Formula, Symmetry, Case, Theory, Vzz(V) [10²¹ V/m²], Vanadium quadrupole asymmetry parameter, ⁵¹V quadrupolar coupling constant [MHz], Highest ⁵¹V NQR frequency [MHz]
tetragonal Nb2VRu, P4/mmm, element: V, PBE, -2.15, 0.00, 2.71, 0.58